orthorhombic ordered In0.25Ga0.75Sb (Amm2) by PBE => lattice parameter a 4.463 Å, lattice constant b 8.935 Å, c-axis lattice parameter 12.62 Å, ρ 5.350 g/cm3, average nearest-neighbor distance ⟨d_NN⟩ 2.710 Å, avg. distance from Sb to its 4 NNs 2.735 Å
monoclinic AlGaInN3 (P2_1) by LDA => lattice parameter a 5.611 Å, lattice constant b 5.232 Å, c-axis lattice parameter 5.615 Å, ρ 5.892 g/cm3, average nearest-neighbor distance ⟨d_NN⟩ 1.929 Å, angle β between the conventional lattice vectors a and c 119.9 °
monoclinic Cd3S2Se2Zn (Pm), Cd-site In (In_{Cd}) (site 3 of 3), 1 in 12 by PBE => lattice parameter a 7.335 Å, lattice constant b 4.213 Å, c-axis lattice parameter 7.321 Å, mean distance between the dopant and its 4 nearest neighbours 2.668 Å, volume change per atom 1.146 %
tetragonal In4PbTe3 (I4/mcm), Te-site Br (Br_{Te}) (10-fold site), 8.33% Br by r2SCAN => lattice parameter a 8.831 Å, c-axis lattice parameter 12.89 Å, mean distance between the dopant and its 10 nearest neighbours 3.548 Å, volume change per atom 0.084 %
tetragonal Fe2Li2PSb (P4mm) by PBEsol => lattice parameter a 3.808 Å, c-axis lattice parameter 6.204 Å, ρ 5.136 g/cm3, average nearest-neighbor distance ⟨d_NN⟩ 2.420 Å, avg. distance from Sb to its 4 NNs 2.487 Å
2H-MoTe2 (P63/mmc), S substituting for Te, 1 in 16 by rev-vdW-DF2 => lattice parameter a 3.508 Å, c-axis lattice parameter 14.06 Å, mean distance between the dopant and its 3 nearest neighbours 2.428 Å, volume change per atom -1.480 %
rhombohedral Al2O3 (R3m) by PBEsol => lattice parameter a 3.017 Å, c-axis lattice parameter 17.32 Å
trigonal AlN2Y (P3m1), N-site C (C_{N}) (site 6 of 6), 5.56% C by PBEsol => lattice parameter a 3.203 Å, c-axis lattice parameter 15.36 Å, mean distance between the dopant and its 6 nearest neighbours 2.211 Å, volume change per atom 0.689 %
GaN, Ga-site B (B_{Ga}), 1 in 18 by PBEsol => lattice parameter a 3.147 Å, c-axis lattice parameter 5.130 Å, mean distance between the dopant and its 4 nearest neighbours 1.654 Å, volume change per atom -3.193 %
cubic Co2Ta (Fd-3m) by PBEsol => lattice parameter a 6.640 Å [lab value: a = 6.72 Å (MgCu2 type (C15))]
hexagonal CInNbTi (P-6m2) by PBE => lattice parameter a 3.144 Å, c-axis lattice parameter 14.47 Å
cubic AgNi7 (Fm-3m) by r2SCAN => lattice parameter a 7.145 Å
orthorhombic ordered W0.5Mo0.5Se2 (Pmma) by PBE+D3(BJ) => lattice parameter a 12.76 Å, lattice constant b 3.279 Å, c-axis lattice parameter 5.680 Å, ρ 8.325 g/cm3, average nearest-neighbor distance ⟨d_NN⟩ 2.529 Å, average interlayer spacing 6.380 Å
rhombohedral CdF4Sr (R-3m) by PBEsol => lattice parameter a 3.952 Å, c-axis lattice parameter 19.22 Å
trigonal C6GeSi5 (P3m1), C-site P (P_{C}) (site 6 of 6), 1 in 24 by PBE => lattice parameter a 3.146 Å, c-axis lattice parameter 15.45 Å, mean distance between the dopant and its 4 nearest neighbours 2.199 Å, volume change per atom 2.472 %
orthorhombic O5Ta2 (Cmmm), O-site N (N_{O}) (site 2 of 3), 10% N by PBE => lattice parameter a 3.905 Å, lattice constant b 13.15 Å, c-axis lattice parameter 3.900 Å, mean distance between the dopant and its 3 nearest neighbours 2.097 Å, volume change per atom 1.174 %
rhombohedral CrFeO3 (R-3) by r2SCAN => lattice parameter a 5.008 Å, c-axis lattice parameter 13.59 Å
ZrTaSi2 (R-3m) by r2SCAN => lattice parameter a 3.719 Å, c-axis lattice parameter 18.23 Å
hexagonal MoNbS2Se2 (P-6m2), S-site Cl (Cl_{S}), 1 in 8 by r²SCAN+D3(BJ) => lattice parameter a 3.311 Å, c-axis lattice parameter 12.59 Å, mean distance between the dopant and its 3 nearest neighbours 2.574 Å, volume change per atom 0.266 %
orthorhombic FeMo2 (Fmmm) by PBE => lattice parameter a 3.147 Å, lattice constant b 4.274 Å, c-axis lattice parameter 12.87 Å, ρ 9.508 g/cm3, average nearest-neighbor distance ⟨d_NN⟩ 2.604 Å, shortest interatomic distance 2.604 Å
monoclinic GeNa4O6Si (Cm) by PBE => lattice parameter a 6.234 Å, lattice constant b 10.79 Å, c-axis lattice parameter 4.945 Å, ρ 2.881 g/cm3, average nearest-neighbor distance ⟨d_NN⟩ 1.896 Å, angle β between the conventional lattice vectors a and c 90.12 °
InGaSe2 (P63mc), P substituting for Se (next to 3 Ga), under -1.5% of biaxial strain in the (0001) plane, 6.25% P by PBE+D3(BJ) => lattice parameter a 3.831 Å, c-axis lattice parameter 16.26 Å, mean distance between the dopant and its 3 nearest neighbours 2.343 Å, volume change per atom -1.474 %
CoPd (P-3m1) by LDA => lattice parameter a 2.617 Å, c-axis lattice parameter 8.330 Å, ρ 11.11 g/cm3, average nearest-neighbor distance ⟨d_NN⟩ 2.468 Å, shortest interatomic distance 2.367 Å
hexagonal NaPd10Y (P6/mmm) by PBEsol => lattice parameter a 5.212 Å, c-axis lattice parameter 8.784 Å
2-MnP4, Mn-site Fe (Fe_{Mn}), 16.7% Fe by PBE => lattice parameter a 5.116 Å, lattice constant b 5.854 Å, c-axis lattice parameter 5.874 Å, mean distance between the dopant and its 6 nearest neighbours 2.266 Å, volume change per atom 0.437 %
monoclinic ordered Zr0.25Ti0.75Si2 (Cm), Ti-site Nb (Nb_{Ti}) (site 2 of 2), 1 in 6 by PBEsol => lattice parameter a 7.131 Å, lattice constant b 7.196 Å, c-axis lattice parameter 7.096 Å, mean distance between the dopant and its 10 nearest neighbours 2.685 Å, volume change per atom 0.528 %
tetragonal Ni2Pd (I4/mmm), Ni-site Zn (Zn_{Ni}), 1 in 18 by PBE => lattice parameter a 2.662 Å, c-axis lattice parameter 10.64 Å, mean distance between the dopant and its 12 nearest neighbours 2.607 Å, volume change per atom 0.643 %
Mo4S3Se4Te (Pm) by r²SCAN+D3(BJ) => lattice parameter a 5.670 Å, lattice constant b 3.278 Å, c-axis lattice parameter 12.93 Å
trigonal HfSe2Te2Ti (P3m1), Te-site P (P_{Te}) (next to 3 Ti), 1 in 8 by PBE+D3(BJ) => lattice parameter a 3.662 Å, c-axis lattice parameter 12.42 Å, mean distance between the dopant and its 3 nearest neighbours 2.434 Å, volume change per atom -2.219 %
rhombohedral ordered PbS0.5Te0.5 (R-3m), Te-site P (P_{Te}), 1 in 7 by PBEsol => lattice parameter a 4.346 Å, c-axis lattice parameter 21.00 Å, mean distance between the dopant and its 6 nearest neighbours 2.918 Å, volume change per atom -2.373 %
monoclinic MgO3Zn2 (Cm) by LDA => lattice parameter a 11.64 Å, lattice constant b 3.222 Å, c-axis lattice parameter 7.565 Å
rhombohedral AlAs4Ga2In (R3m) by r2SCAN => lattice parameter a 4.085 Å, c-axis lattice parameter 80.34 Å